First-principles data

According to DD-PBE0 on HSE06 geometries, Ti at an interstitial site (Ti_i) in wurtzite GaN (space group #186) (charge +3, spin 1/2, about Cs symmetry, nucleus: Ga with 4 N at 1.93 to 2.10 Å, 6.31 Å from the atom with the most spin) has a quadrupole coupling eQVzz/h of ⁶⁹Ga of 35.0 MHz and a net spin on the atom (in its Voronoi cell) of 0.001 electrons.
According to PBEsol on HSE06 geometries, the vacancy-Ge pair (VGa–GeGa) in β-Ga2O3 (charge -1, spin 1/2, on the Ga site with 4 O at a mean 1.84 Å and the Ga site with 4 O at a mean 1.84 Å, about Cs symmetry, nucleus: Ga with 4 O at 1.83 to 1.87 Å, 4.14 Å from the atom with the most spin, mean of 2 alike) (remark: this charge is never the stable one; the sign means little, as η is near 1) has a quadrupole coupling eQVzz/h of ⁶⁹Ga of 15.3 MHz.
At the HSE level, the N-Li pair (NO–LiZn) in monoclinic InGaZnO4 (space group #10) (Ga and Zn ordered in rows, charge +1, spin 1/2, on the O site with 2 Ga and 2 Zn at a mean 2.03 Å, about C1 symmetry, nucleus: Ga with 3 O at 1.82 to 1.84 Å and 1 N at 1.90 Å, 1.9 Å from the atom with the most spin) (remark: this charge is never the stable one) shows a quadrupole coupling eQVzz/h of ⁶⁹Ga of 12.9 MHz, a field-gradient asymmetry η of 0.68, a net spin on the atom (in its Voronoi cell) of 0.001 electrons, a net s spin on the atom (in its PAW sphere) of -0.003 electrons, a net p spin on the atom (in its PAW sphere) of -0.003 electrons and a net d spin on the atom (in its PAW sphere) of 0.005 electrons.